1. monoclinic HfO2 in P21/c, interstitial H next to interstitial N, net spin 1 μB at charge +1 and 0 μB at charge 0, in a metastable form at charge 0: HSE06 (remark: one charge is never the lowest (negative U); such values missed their lab check) relaxation energy (charge +1, from the geometry of charge 0) 1.40 eV, Huang Rhys factor (charge +1, from the geometry of charge 0) 37, effective phonon energy (charge +1, along the +1/0 configuration coordinate) 34 meV, relaxation energy (charge 0, from the geometry of charge +1) 1.51 eV, Huang Rhys factor (charge 0, from the geometry of charge +1) 38, effective phonon energy (charge 0, along the +1/0 configuration coordinate) 36 meV